Computed values

According to r²SCAN+SOC, a Pt_Al center (site 3 of 3) in WAl5 (P6322, no. 182) (site fraction 1/30) (remark: doubtful: it includes the strain energy of another functional's geometry) has a ΔE_sub of -1.16 eV. At the MS1 level, a Bi_Ta center (site 1 of 3) in Hf3Ta4NbC8 (P2/m, no. 10) (site fraction 1/8) (remark: doubtful: it includes the strain energy of another functional's geometry) shows a ΔE_sub of 7.62 eV.